First-principles data

EuCdSn (space group P63mc), (10-10) surface, 8.5 Å film
functional: DFT (PBEsol)
magnetic moment per atom: 2.4 μB per atom

K3HfTa2O9 (space group P-3m1), neutral C interstitial, 45-atom cell, from the pure elements
functional: r²SCAN-L
remark: doubtful: it includes the strain energy of another functional's geometry
E_f: 0.7 eV